Calculated properties

Q: What does DFT (r2SCAN) give for MgCd2O3 [Cc, #9]?
A: The computed least direct gap is 1.05 eV.

Task: estimate the r2SCAN+SOC result for n-type carriers in TlTbSe2 [R-3m, #166].
Answer: Seebeck coefficient at 300 K (doping 1e+18 per cm³) -648 μV/K, Seebeck coefficient at 300 K (doping 1e+19 per cm³) -451 μV/K, Seebeck coefficient at 300 K (doping 1e+20 per cm³) -257 μV/K and Seebeck coefficient at 300 K (doping 1e+21 per cm³) -99 μV/K

Q: What does DFT (r2SCAN) give for Hf2NiRuSb2 [I-42d, #122]?
A: The static dielectric constant is 23.9.

Task: estimate the DFT (r2SCAN) result for Ag2HgGeS4 [I-42m, #121].
Answer: compliances at 0 K (S11 + S12) 19.1 1/TPa, compliances at 0 K (S13) -13.3 1/TPa and compliances at 0 K (S33) 31.9 1/TPa

Task: estimate the HSE06+SOC result for n-type carriers in ZnInF3 [Cmcm, #63].
Answer: Seebeck coefficient at 300 K (doping 1e+18 per cm³) -625 μV/K, Seebeck coefficient at 300 K (doping 1e+19 per cm³) -426 μV/K, Seebeck coefficient at 300 K (doping 1e+20 per cm³) -226 μV/K and Seebeck coefficient at 300 K (doping 1e+21 per cm³) -39 μV/K

Q: What does DFT (r2SCAN) give for Mg3PdAg2 [P4/mmm, #123]?
A: The plasma energy is 7.9 eV, the root mean square Fermi speed is 1.17 ×10⁶ m/s, the coupling weighted logarithmic mean phonon energy is 13 meV, the coupling weighted root mean square phonon energy is 18 meV, the lambda times mean square phonon energy is 76 meV² and the phonon energy below which half of lambda lies is 11 meV.

Task: estimate the DFT (r2SCAN) result for BaSiTeO6 [P312, #149].
Answer: highest phonon frequency 815 cm-1, highest longitudinal phonon frequency at gamma 815 cm-1, mean phonon frequency 425 cm-1, Debye temperature of the mean phonon frequency 815 K, widest phonon gap 32 cm-1 and zero point energy 79.0 meV/atom

Task: estimate the r2SCAN and r2SCAN+rVV10 result for indium(III) selenide [Imm2, #44].
Answer: highest polar longitudinal frequency 255 cm-1